Computed values

MgTeO4 (Cmmm) was studied in HSE06, where its formation energy equals -1.60 eV/atom.

Within HSE06, MgMnMo<sub>3</sub>O<sub>8</sub> (P6<sub>3</sub>mc) (remark: the magnetic order is undecided) is found to have a largest atomic moment of 4.17 μB, a magnetisation of 0.00 T and a lead of parallel spins over the best other order of -0.4 meV per magnetic atom.

Pb<sub>4</sub>S<sub>7</sub> (C2) was studied in optB86b-vdW, where its formation energy equals -0.41 eV/atom.

Within r2SCAN+U, Ag<sub>2</sub>NiV<sub>2</sub>O<sub>7</sub> (C2/c) (remark: the magnetic order is undecided) is found to have a largest atomic moment of 1.70 μB, a magnetisation of 0.00 T and a lead of parallel spins over the best other order of 0.0 meV per magnetic atom.

Na<sub>4</sub>CdP<sub>2</sub> (R-3m) was studied in r2SCAN+rVV10, where its volume equals 25.9 Å³/atom.

Within r2SCAN+rVV10, NiGeS (Pbca) is found to have a density of 6.12 g/cm³, an energy above competing phases of -75 meV/atom and a cohesive energy of 4.46 eV/atom.

Within HSE06, NH<sub>4</sub>K<sub>6</sub>Na<sub>4</sub>Tl<sub>4</sub>Be<sub>6</sub>AlF<sub>30</sub> (Cm) is found to have a computed least direct gap of 6.55 eV.

PtGaSi (Cmce) was studied in r2SCAN, where its computed band gap equals 0.00 eV.